HfO₂:(Mg,Mo) in the polar Pca2₁ phase, on 3.12% and 3.12% of cation sites respectively, unstressed, disorder represented by a single Hf₃₀MgMoO₆₄ quasirandom cell | DFT (LDA) (remark: not checked against measurements) | a 5.176 Å | cell length b 4.969 Å | unit-cell edge c 4.993 Å
BaTiO₃–BaSnO₃ perovskite superlattice with (110) orientation, 2 and 2 cation planes in turn, stress-free, space group Pma2, pseudocubic axes a ≤ b | r2SCAN+rVV10 (remark: not checked against measurements) | lattice constant a 4.040 Å | unit-cell dimension b 4.040 Å | cell parameter along the c axis 4.114 Å | Vf.u. 67.15 Å^3 | mean octahedron–anion–octahedron bond angle 176.5 degrees